Calculations on TiTaB4 [#191] with r2SCAN meta-GGA yield an rms Fermi velocity of 8.72 10⁵ m/s.

With r2SCAN+rVV10, we obtain for Sr3CaAg2O6 [#8] (remark: the magnetic order is undecided) a largest local moment of 0.10 Bohr magnetons, a saturation magnetization of 0.00 T, an abs((N_↑ − N_↓)/(N_↑ + N_↓)) at E_F of 0.0 % and an energy by which FM order is favored over the best competing order of -1 meV per magnetic atom.